Computed values

When Ba$_{2}$LaO$_{6}$Re (Fm$\bar{3}$m, #225) is calculated with HSE06, the theoretical E$_{g}$ is 0.4 eV.

We ran HSE06 on Re$_{6}$S$_{11}$Sr$_{2}$ (R$\bar{3}$c, #167) and found that its theoretical E$_{g}$ is 2.1 eV.

We ran HSE06 on PdRhS$_{4}$V (Imma, #74) and found that its theoretical E$_{g}$ is 0.0 eV.

We ran HSE06 on BSe$_{4}$Y$_{5}$ (I4/m, #87) and found that its theoretical E$_{g}$ is 0.0 eV.

When O$_{6}$PtRh$_{2}$Zn (Cmmm, #65) is calculated with HSE06, the theoretical E$_{g}$ is 0.0 eV.

When C$_{5}$H$_{4}$O$_{2}$N$_{4}$ (P$\bar{1}$, #2) is calculated with r²SCAN+rVV10, the theoretical E$_{g}$ is 3.3 eV.

When GaLiNa$_{2}$Sb$_{2}$ (Ibam, #72) is calculated with HSE06, the theoretical E$_{g}$ is 0.3 eV.

We ran HSE06 on C19H13CoNO5 (C2/c) and found that its theoretical E$_{g}$ is 2.9 eV.

We ran HSE06 on CuF$_{2}$N$_{2}$ (C2/m, #12) and found that its theoretical E$_{g}$ is 4.9 eV.

We ran HSE06 on CrMn$_{3}$Na$_{3}$Se$_{8}$ (R$\bar{3}$m, #166) and found that its theoretical E$_{g}$ is 0.0 eV.

We ran r2SCAN on CuGa$_{3}$Pd$_{12}$ (P4/mmm, #123) and found that its theoretical E$_{g}$ is 0.0 eV.

We ran r²SCAN+rVV10 on Ba$_{4}$I$_{2}$NP (P2/m, #10) and found that its theoretical E$_{g}$ is 1.2 eV.